Simulation summary

CsZr₂BTe₂ [P3̄m1]; r2SCAN+rVV10; shear modulus: 35 GPa; Young's modulus: 90 GPa
Ba₈Sr₈Ca₇GdBiMo₇O₄₈ [P1]; DFT-r2SCAN; shear modulus: 58 GPa; Young's modulus: 150 GPa
NiCu₂Be₂ [P4/mmm], (103) surface plane; DFT-r2SCAN; surface energy: 2.18 J/m²
Hg₄Ti₆Ta₄O₂₅ [P2]; r2SCAN+U; volume: 12.4 Å³ per atom